{"compound": "CsCl-type CsH", "space_group": "Pm-3m", "system": "strained +0.75% in shear between [110] and [001]", "method": "r²SCAN", "direction-averaged hole mass m_h (harmonic mean) [m_e]": 0.534}
{"compound": "ordered Ge2.5Sn0.5N4", "space_group": "Pm", "method": "mBJ", "remark": "doubtful", "direction-averaged hole mass m_h (harmonic mean) [m_e]": 4.275}
{"compound": "GeSi5", "space_group": "P3m1", "system": "(0001) biaxial strain, ε_∥ = +2%, ε_⊥ = 0", "method": "GGA-PBE", "direction-averaged hole mass m_h (harmonic mean) [m_e]": 0.201, "mean in-plane stress σ_∥ (positive = tensile) [GPa]": 4.013}
{"compound": "Pb2ZrSnO6", "space_group": "Pmm2", "method": "GGA-PBEsol", "remark": "doubtful", "direction-averaged hole mass m_h (harmonic mean) [m_e]": 1.020}
{"compound": "Pb2BiNbO6", "space_group": "Amm2", "system": "(010) biaxial strain, ε_∥ = -3%, ε_⊥ = 0", "method": "optB86b-vdW", "direction-averaged hole mass m_h (harmonic mean) [m_e]": 0.654}
{"compound": "spinel Y2CdS4", "space_group": "Fd-3m", "system": "(001) biaxial strain, ε = +0.5%", "method": "r2SCAN+D3(BJ)", "direction-averaged hole mass m_h (harmonic mean) [m_e]": 0.659}
{"compound": "In2Ga3P4As", "space_group": "Imm2", "system": "+1.6% biaxial strain in the (010) plane, other dimensions held", "method": "revPBE", "direction-averaged hole mass m_h (harmonic mean) [m_e]": 0.128}
{"compound": "Pb2HfZrO6", "space_group": "Pmm2", "method": "GGA-PBEsol", "remark": "doubtful", "direction-averaged hole mass m_h (harmonic mean) [m_e]": 0.564}
{"compound": "GeBiSb3Te7", "space_group": "P3m1", "method": "rVV10", "remark": "doubtful: the gap is so narrow that the bands may be inverted", "direction-averaged hole mass m_h (harmonic mean) [m_e]": 0.059}
{"compound": "ordered Hf0.25Ti0.75O2", "space_group": "Immm", "system": "(001) biaxial strain, ε = +2.25%", "method": "GLLB-SC", "direction-averaged hole mass m_h (harmonic mean) [m_e]": 2.427}
{"compound": "Pb2TiSnO6", "space_group": "P4/mmm", "method": "PW91", "direction-averaged hole mass m_h (harmonic mean) [m_e]": 0.479}
{"compound": "Ag2TeO3", "space_group": "C2/m", "system": "-1% uniaxial strain along [100]", "method": "GGA-PBE", "remark": "doubtful", "direction-averaged hole mass m_h (harmonic mean) [m_e]": 1.304}
{"compound": "cubic BaTiO3", "space_group": "Pm-3m", "system": "+1% biaxial strain in the (001) plane", "method": "GGA-PBE", "remark": "doubtful", "direction-averaged hole mass m_h (harmonic mean) [m_e]": 1.203}
{"compound": "SnHfO3", "space_group": "R-3", "system": "(0001) biaxial strain, ε = -3%", "method": "DFT-LDA", "direction-averaged hole mass m_h (harmonic mean) [m_e]": 0.477, "strain-induced change in total energy [meV/atom]": 19.11, "mean in-plane stress σ_∥ (positive = tensile) [GPa]": -6.547}
{"compound": "Pb2TiHfO6", "space_group": "P4/mmm", "method": "GLLB-SC", "direction-averaged hole mass m_h (harmonic mean) [m_e]": 0.585}
{"compound": "HfGe2SiO8", "space_group": "Pmmm", "system": "[001] axis strained by +1.5%, remaining dimensions unchanged", "method": "GGA-PBEsol", "direction-averaged hole mass m_h (harmonic mean) [m_e]": 1.799, "axial stress under uniaxial loading (tensile positive) [GPa]": 7.290}
{"compound": "InGa4YN6", "space_group": "Cm", "method": "r²SCAN", "remark": "doubtful", "direction-averaged hole mass m_h (harmonic mean) [m_e]": 0.555}
{"compound": "Sr2ZrSnO6", "space_group": "I4/m", "system": "(110) biaxial strain, ε = +2%", "method": "PW91", "remark": "doubtful", "direction-averaged hole mass m_h (harmonic mean) [m_e]": 2.106}
{"compound": "Ga3LuO6", "space_group": "Cm", "method": "PBE+D3(BJ)", "remark": "doubtful", "direction-averaged hole mass m_h (harmonic mean) [m_e]": 0.905}
{"compound": "YGaN2", "space_group": "P3m1", "method": "GGA-PBE", "direction-averaged hole mass m_h (harmonic mean) [m_e]": 3.579}
{"compound": "AuAlSe2", "space_group": "P63/mmc", "method": "GGA-PBE", "direction-averaged hole mass m_h (harmonic mean) [m_e]": 0.515, "G_Hill [GPa]": 22.26, "VRH-averaged elastic modulus E [GPa]": 59.48, "elastic constant C11 [GPa]": 78.87, "elastic constant C12 [GPa]": 28.59}
{"compound": "LiH4CoO4", "space_group": "P-1", "method": "r2SCAN+rVV10", "direction-averaged hole mass m_h (harmonic mean) [m_e]": 5.077}
{"compound": "Cd6ZnSTe6", "space_group": "Cm", "system": "(100) biaxial strain, ε = -0.5%", "method": "GGA-PBE", "direction-averaged hole mass m_h (harmonic mean) [m_e]": 0.162}
{"compound": "W4S3Se5", "space_group": "P3m1", "system": "+2.25% uniaxial strain along [0001], other dimensions held", "method": "rev-vdW-DF2", "direction-averaged hole mass m_h (harmonic mean) [m_e]": 0.980, "strain-induced change in total energy [meV/atom]": 1.166, "axial stress under uniaxial loading (tensile positive) [GPa]": 0.929}